Calculated properties

crystal, symmetry, system, method, E_strain [meV/atom], average in-plane stress (σxx + σyy)/2 (tensile > 0) [GPa]
silver carbonate, No. 11, ε_biax = -0.75% in the (010) plane, PBEsol, 0.397, -0.691